Simulation summary

Q: What does HSE06 on r2SCAN+rVV10 geometries give for polar o-ZrO2 co-doped on the cation sublattice with Mg (3.12%) and Nb (6.25%) (unstressed, one Zr29Nb2MgO64 SQS, uniform polarization inversion, SA-type oxygen displacement across the cation planes, Pbcm structure on the path) (remark: not checked against measurements)?
A: The switching barrier is 156.1 meV per formula unit.

Q: What does DFT-HSE06 give for a V_As centre in the near-interface region of Al2O3 on cation-terminated In0.5Ga0.5As(001) (7.9 Å deep in In0.5Ga0.5As, measured from interface 1 (upper cation-terminated (001) face of In0.5Ga0.5As against Al2O3), 2 Ga + 2 In neighbours) (remark: one site in one model; this method missed its lab check)?
A: The isotropic Ga-69 hyperfine coupling of the atom with the most spin (charge state 0) is 1929.1 MHz.